C2H3KS3 in P21/c, electrons / HSE06+SOC / Seebeck coefficient S at T = 900 K and doping concentration 1e+18 cm⁻³: -768 μV/K / Seebeck coefficient S at T = 900 K and doping concentration 1e+19 cm⁻³: -569 μV/K / Seebeck coefficient S at T = 900 K and doping concentration 1e+20 cm⁻³: -371 μV/K / Seebeck coefficient S at T = 900 K and doping concentration 1e+21 cm⁻³: -168 μV/K
Ba2CaIn2O6 in I4/mmm, n-type carriers / r2SCAN+SOC / Seebeck coefficient S at T = 900 K and doping concentration 1e+18 cm⁻³: -520 μV/K / Seebeck coefficient S at T = 900 K and doping concentration 1e+19 cm⁻³: -324 μV/K / Seebeck coefficient S at T = 900 K and doping concentration 1e+20 cm⁻³: -147 μV/K
BaAl2O(BO3)2 in R32, n-type carriers / r2SCAN+SOC / Seebeck coefficient S at T = 900 K and doping concentration 1e+18 cm⁻³: -558 μV/K / Seebeck coefficient S at T = 900 K and doping concentration 1e+19 cm⁻³: -361 μV/K / Seebeck coefficient S at T = 900 K and doping concentration 1e+20 cm⁻³: -175 μV/K
BaZnOTe in P6_3mc, positive charge carriers (holes) / r2SCAN+SOC / Seebeck coefficient S at T = 900 K and doping concentration 1e+18 cm⁻³: 561 μV/K / Seebeck coefficient S at T = 900 K and doping concentration 1e+19 cm⁻³: 365 μV/K / Seebeck coefficient S at T = 900 K and doping concentration 1e+20 cm⁻³: 186 μV/K / Seebeck coefficient S at T = 900 K and doping concentration 1e+21 cm⁻³: 78 μV/K
Sr5Sb3F in I4/mcm, positive charge carriers (holes) / HSE06+SOC / Seebeck coefficient S at T = 900 K and doping concentration 1e+18 cm⁻³: 516 μV/K / Seebeck coefficient S at T = 900 K and doping concentration 1e+19 cm⁻³: 349 μV/K / Seebeck coefficient S at T = 900 K and doping concentration 1e+20 cm⁻³: 177 μV/K / Seebeck coefficient S at T = 900 K and doping concentration 1e+21 cm⁻³: 62 μV/K
Ag2BeGeO4 in I-4, positive charge carriers (holes) / HSE06+SOC / Seebeck coefficient S at T = 900 K and doping concentration 1e+18 cm⁻³: 876 μV/K / Seebeck coefficient S at T = 900 K and doping concentration 1e+19 cm⁻³: 678 μV/K / Seebeck coefficient S at T = 900 K and doping concentration 1e+20 cm⁻³: 480 μV/K / Seebeck coefficient S at T = 900 K and doping concentration 1e+21 cm⁻³: 281 μV/K
LaBiO4 in C2/c, n-type carriers / HSE06+SOC / Seebeck coefficient S at T = 900 K and doping concentration 1e+18 cm⁻³: -539 μV/K / Seebeck coefficient S at T = 900 K and doping concentration 1e+19 cm⁻³: -342 μV/K / Seebeck coefficient S at T = 900 K and doping concentration 1e+20 cm⁻³: -162 μV/K
Pb2HgO2Cl2 in C2/m, electrons / HSE06+SOC / Seebeck coefficient S at T = 900 K and doping concentration 1e+18 cm⁻³: -625 μV/K / Seebeck coefficient S at T = 900 K and doping concentration 1e+19 cm⁻³: -428 μV/K / Seebeck coefficient S at T = 900 K and doping concentration 1e+20 cm⁻³: -247 μV/K / Seebeck coefficient S at T = 900 K and doping concentration 1e+21 cm⁻³: -109 μV/K